Calculated properties

r2SCAN+rVV10 with HSE06 band edges predicts that FeF2(101) (P42/mnm) grown on BaSb2O6(11-20) (P-31m) has a valence offset (film less substrate) of 3.27 eV and a conduction offset (film less substrate) of 2.11 eV.
r2SCAN+rVV10 with HSE06 band edges predicts that I4/mmm BaO2(001) on P21/m TiS3(001) has a valence offset (film less substrate) of -0.179 eV and a conduction offset (film less substrate) of 2.59 eV.
r2SCAN+rVV10 predicts that Pm-3m NdZn(110) on Fm-3m Pd(111), fit 3 has a work of separation of 4.00 J/m², a shortest distance across of 2.44 Å and a contact potential of -1.86 eV.
r2SCAN+rVV10 gives W(110)/Y2O3(110) (bixbyite type) a spacing of 2.29 Å.
r2SCAN+rVV10 predicts that Fm-3m Ag(111) on F-43m InAs(110), fit 3 has a shortest distance across of 2.61 Å and an interface dipole of -0.0506 eV.
r2SCAN+rVV10 predicts that ZrS2(0001) (P-3m1) grown on AlAsO4(0001) (P3121) has a work of separation of 0.314 J/m², a shortest distance across of 2.44 Å and an interface dipole of -0.503 eV.
HSE06 with spin–orbit coupling gives the CdS/MgSe heterojunction on a (110) CdS substrate an electron barrier from the first layer into the second of 1.22 eV, a hole barrier from the first layer into the second of 0.211 eV, a calculated first layer's gap of 2.11 eV and a calculated second layer's gap of 3.54 eV.
r2SCAN+rVV10 predicts that Cu6Sn5(001) (C2/c) grown on Cu(100) (Fm-3m) has a work of separation of 2.52 J/m², a shortest distance across of 2.43 Å and a contact potential of -0.251 eV.
r2SCAN+rVV10 predicts that FeP2(101) (Pnnm) grown on Si(100) (Fd-3m) has a work of separation of 2.58 J/m², a shortest distance across of 2.33 Å and an interface dipole of -0.110 eV.
r2SCAN+rVV10 with HSE06 band edges gives 1L-arsenene/1L-InSe (remark: this method failed a lab check: barrier for holes) a hole barrier from the lower sheet into the upper of -0.727 eV.
r2SCAN+rVV10 with HSE06 band edges predicts that ZnTiO3(10-14) (R-3) grown on BaSnO3(110) (Pm-3m) has a valence offset (film less substrate) of -0.437 eV and a conduction offset (film less substrate) of 1.74 eV.
r2SCAN+rVV10 with HSE06 band edges predicts that NaBr(100) (Fm-3m) grown on BaZrN2(001) (P4/nmm), coincidence cell 2 has a valence offset (film less substrate) of -3.57 eV and a conduction offset (film less substrate) of -0.211 eV.